DFT results

Task: estimate the HISS+SOC result for the (010) surface plane of intermetallic Au$_4$CuGa in Cmmm, #65 (10.9 Å thick layer).
Answer: work function 5.06 eV

Q: What does PBEsol+SOC give for the (100) surface plane of intermetallic U$_2$Ir$_2$Sn in P4/mbm, #127 (7.6 Å thick layer) (remark: doubtful)?
A: The surface energy is 1.98 J/m2.

Task: estimate the BEEF-vdW result for the (001) surface of CoPd2Ni5 in Immm (7.5 Å film).
Answer: net magnetic moment 0.71 μB/atom

Q: What does HSE06 give for Bi$_{Pb}$ (site 2 of 4) in lead tin sulfide Pb$_4$Sn$_3$S$_7$ in R3m, #160 (6.25% Bi doping)?
A: The calculated gap between filled and empty levels is 0.000 eV.

Q: What does PBEsol give for C$_{O}$ in barium platinum indium oxide Ba$_2$PtInO$_6$ in Fm$\bar{3}$m, #225 (1 out of 24)?
A: The substitution energy is 5.34 eV.

Q: What does BLYP give for P substituting for O (site 6 of 7) in PbZr3O7 in P21/m (1 in 28)?
A: The net spin moment of the cell is 1.003 μB and the largest spin moment on one atom is 0.289 μB.

Q: What does HSE12s give for intermetallic HfZrIr$_4$ in F$\bar{4}$3m, #216?
A: The calculated band gap is 0.00 eV.

Task: estimate the HSEsol result for the (100) surface of BaMn2Ge2 in I4/mmm (4.0 Å film) (remark: doubtful: it includes the strain energy of another functional's geometry).
Answer: surface energy 0.95 J/m2

Q: What does r2SCAN+D3(BJ)-ATM give for the calcium sulfide Ca$_4$S$_3$ in R$\bar{3}$m, #166?
A: The formation energy is -2.15 eV/atom.

Q: What does rVV10 give for a two-dimensional structure of LaAuSTe in R$\bar{3}$m, #166 (1-layer slab)?
A: The work function is 5.02 eV.

Q: What does r2SCAN give for the (110) surface plane of intermetallic TaW$_5$ in C2/m, #12 (6.0 Å thick layer)?
A: The work function is 4.17 eV.

Q: What does r2SCAN give for the (100) surface plane of K$_5$H$_4$F in Immm, #71 (5.9 Å thick layer)?
A: The electron affinity is 0.45 eV.